First-principles data

According to PBEsol, the trigonal InGaNAs (11-20) surface in #156 (3.8 Å film) has a surface energy σ of 0.50 J m-2.
According to PBE, the hexagonal lanthanum oxide (11-20) surface (9.8 Å film) (remark: doubtful: it includes the strain energy of another functional's geometry) has a surface energy σ of 0.96 J m-2.
At the PBEsol level, the trigonal BeCdHgSe3 (11-20) surface in #156 (8.1 Å film) shows a surface energy σ of 0.17 J m-2.
At the r2SCAN level, the chalcopyrite NaPN2 (110) surface in #122 (10.5 Å film) (remark: doubtful: it includes the strain energy of another functional's geometry) shows a surface energy σ of 1.56 J m-2.
At the PBE+D3(BJ) level, the orthorhombic calcium orthostannate (010) surface in #55 (14.5 Å film) (remark: doubtful: it includes the strain energy of another functional's geometry) shows a surface energy σ of 1.66 J m-2.
According to RPBE, the tetragonal CdZn2S3 (100) surface in #119 (5.9 Å film) (remark: doubtful: it includes the strain energy of another functional's geometry) has a surface energy σ of 0.40 J m-2.
According to PBEsol, the L10 CoNi (110) surface (10.3 Å film) has a surface energy σ of 2.79 J m-2.
According to PBE, the rhombohedral InGaBi2 (11-20) surface in #166 (6.4 Å film) has a surface energy σ of 0.32 J m-2.
According to PBEsol, the (010) surface of BaNCSCl in P21/m (9.1 Å film) has a surface energy σ of 0.28 J m-2.
At the MACE-MPA-0 (machine-learned potential) level, the (111) surface plane of auricupride (AuCu3) (12.9 Å film) shows a surface energy σ of 0.99 J m-2.
At the r2SCAN level, the δ-tungsten mononitride (11-20) surface (10.0 Å film) (remark: doubtful: it includes the strain energy of another functional's geometry) shows a surface energy σ of 1.90 J m-2.
According to PBEsol, the cubic strontium fluoride (111) surface in #225 (13.2 Å film) has a surface energy σ of 0.38 J m-2. Experiment gives the (111) surface of SrF2 (Fm-3m) a surface energy of 0.42 J/m² (single crystal, (111) face, cleavage).
According to SCAN, the (001) surface of pyrite-type PtP2 in Pa-3 (8.5 Å film) (remark: doubtful: it includes the strain energy of another functional's geometry) has a surface energy σ of 1.77 J m-2.
At the PET-MAD-S 1.6 (machine-learned potential) level, the monoclinic Hf3C2N (100) surface in #12 (6.8 Å film) shows a surface energy σ of 1.74 J m-2.
At the EAM (force field) level, the fcc cobalt (111) surface (12.2 Å film) shows a surface energy σ of 2.33 J m-2. In the lab, Co (Fm-3m) shows a mean surface energy of 2.282 J/m² (high temperature, near melting point).
At the PBE+D3 level, the trigonal lutetium oxide (0001) surface in #164 (11.3 Å film) (remark: doubtful: it includes the strain energy of another functional's geometry) shows a surface energy σ of 0.89 J m-2.